DFT results

W on Hf's site near the interface of amorphous HfO2 on monolayer WS2, 5.7 Å into the amorphous HfO2 from interface 1, at a site bonded to 6 O; TASK (remark: one site in one model; the same calculation in HSE06 missed its lab check); trap energy above the valence band of 1L WS2, +2/+1 transition 1.74 eV